DFT results

amorphous InGaZnO4 with a low mass density of 4.75 g cm⁻³, O vacancy (charge +1; the missing O was bonded to 3 In and 1 Ga; nearest metals In at 2.0 Å, In at 2.3 Å, In at 2.5 Å, Ga at 2.7 Å and Zn at 3.5 Å) by LAK on r2SCAN geometries (remark: not checked against measurements; a learned potential made the glass; this form is never the stable one in HSE06) → standard deviation of the full EPR spectrum due to In, Ga and H hyperfine splittings 390.3 mT, standard deviation of the full EPR spectrum due to In, Ga and H hyperfine splittings excluding the largest-contributing nucleus 46.2 mT, spin participation ratio (as a fraction of a cell of about 170 atoms) 0.043